DFT results

| Compound | Case | Method | Remark | Result |
|---|---|---|---|---|
| Ge(111), with one H on each top Ge atom | band of the antisymmetric Mo-O stretch of O bonded to Mo (one mode per cell) at the reacting site after the step Ge-H* + MoO2Cl2 → Ge-MoO2Cl* + HCl, 1.2 nm² cell | GGA-PBEsol | the product may have lower forms | mean length of the stretching bonds 1.691 Å |
| α-cristobalite SiO2(101) surface with 4.9 single silanol groups per nm² | band of the Si-O stretch of O bonded to Hf and Si (mixed with the Hf-O stretch of O bonded to Hf and Si; one mode per cell) at the reacting site after the step O-HfI3* + H2S → O-HfI2(SH)* + HI (earlier: HfI4 binds at O-H and loses I as HI), simulation cell of 1.6 nm² | GGA-PBEsol | the product may have lower forms | mean length of the stretching bonds 1.628 Å |
| hydroxylated monoclinic HfO2(001), with 7.6 bridging OH per nm² | band of the O-H stretch of weakly hydrogen-bonded OH bonded to two Hf (the lower in wavenumber of 2 such; one mode per cell) at the reacting site after the step O-H* + (O)2HfCl2* → (O)3HfCl* + HCl (earlier: HfCl4 binds at O-H and loses Cl as HCl, then the grafted group loses Cl as HCl to another O-H; one surface proton had also moved), 1.1 nm² cell | GGA-PBEsol | the product may have lower forms | mean length of the stretching bonds 0.986 Å |
| AlN(10-10) passivated with one OH group on every outermost Al and one H atom on every outermost N | band of the Al-O stretch of OH bonded to Al (mixed with the bend of OH bonded to Al; 3 modes per cell) at the reacting site before the step O-H* + Hf(NMe2)4 → O-Hf(NMe2)3* + HNMe2, simulation cell of 0.9 nm² | rev-vdW-DF2 | - | mean length of the stretching bonds 1.752 Å |
| amorphous InGaZnO4 surface with 6.9 OH groups per nm² | band of the antisymmetric C-H stretch of CH3 bonded to Si (the higher in wavenumber of 2 such; 3 modes per cell) at the reacting site after the step O-H* + O-SiMe2(NMe2)* → (O)2SiMe2* + HNMe2 (earlier: SiMe2(NMe2)2 binds at O-H and loses NMe2 as HNMe2), simulation cell of 1.2 nm² | r2SCAN+rVV10 | one small patch, and a learned potential made the glass; the product may have lower forms | mean length of the stretching bonds 1.094 Å; Cartesian force constant between the bond's two atoms (along the bond) 30.2 eV/Å² |
| bare (110)-oriented Mo | band of the Ga-C stretch of CH3 bonded to Ga and Mo (one mode per cell) at the reacting site after the step GaMe3 → GaMe2* + Me*, simulation cell of 1.1 nm² | GGA-PBEsol | the product may have lower forms | mean length of the stretching bonds 2.062 Å |
| β-Si3N4(0001) with surface densities of 6.0 nm⁻² for NH2 and 6.0 nm⁻² for NH | band of the less bonded N-H stretch of hydrogen-bonded NH2 bonded to Hf and Si (one mode per cell) at the reacting site after the step N-H* + HfI4 → N-HfI3* + HI, simulation cell of 1.5 nm² | rev-vdW-DF2 | the product may have lower forms | mean length of the stretching bonds 1.032 Å |
| otherwise H-passivated Si(001)-(2×1) surface | band of the Ge-Si stretch of SiH3 bonded to Ge (one mode per cell) at the reacting site after the step SiH3Cl(g) → SiH3* + Cl* (at neighbouring atoms of two dimers in one row (bare Ge and bare Ge)), simulation cell of 2.4 nm² | r2SCAN+rVV10 | the product may have lower forms | mean length of the stretching bonds 2.377 Å; Cartesian force constant between the bond's two atoms (along the bond) 8.5 eV/Å² |
| bare (0001)-oriented Ru | band of the symmetric C-H stretch of CH3 bonded to Si (one mode per cell) at the reacting site after the step SiHMe3 → SiMe3* + H*, simulation cell of 1.0 nm² | r2SCAN+rVV10 | the product may have lower forms | mean length of the stretching bonds 1.095 Å; Cartesian force constant between the bond's two atoms (along the bond) 29.9 eV/Å² |
| (0001) face of 4H-SiC with each surface silicon capped by a single OH group | band of the Si-O stretch of OH bonded to Si (the lower in wavenumber of 2 such; 8 modes per cell) at the reacting site before the step O-H* + MoO2Cl2 → O-MoO2Cl* + HCl, simulation cell of 1.0 nm² | r2SCAN+rVV10 | an idealized termination | mean length of the stretching bonds 1.654 Å; Cartesian force constant between the bond's two atoms (along the bond) 23.5 eV/Å² |